First-principles data

ordered Mg₀.₂₅Zn₀.₇₅Se in P-43m, No. 215, Fe atom occupying a Mg lattice site, alloy with an ordered atomic arrangement by DD-RSH-CAM -> distance from the Fe atom to its nearest neighbour, Se (charge +1) 2.45 Å, displacement of the Fe atom from the lattice site (charge +1) 0.01 Å, distance from the Fe atom to its nearest neighbour, Se (charge 0) 2.53 Å, displacement of the Fe atom from the lattice site (charge 0) 0.01 Å